{"formula": "unsupported 2-cation-layer ZrO2 (001) slab cleaved from the monoclinic P21/c phase", "case": "2 O replaced by 2 F apiece on each surface per 27 Å² cell", "xc": "r2SCAN+rVV10", "remark": "not checked against measurements; the bare film is only metastable", "total-energy change per oxygen atom of the bare film replaced by 2 F, with uptake of HF and release of H2O (exothermic if negative) [eV]": -2.533, "IE shift vs. bare film (from bulk Ev, avg. of both faces) [eV]": 2.49}
{"formula": "free-standing (011) slab of polar orthorhombic (Pca21) Hf0.5Zr0.5O2 with 6 cation layers", "case": "P ∥ c, alt. Hf/Zr planes, 1×2 cell, 1 O²⁻ per 75 Å² relocated from (−) face to (+) face", "xc": "PBEsol on r2SCAN+rVV10 geometries", "remark": "not checked against measurements; the bare film is only metastable", "energy change relative to the bare film per pair of surface charges added (negative = favorable) [eV]": -2.195}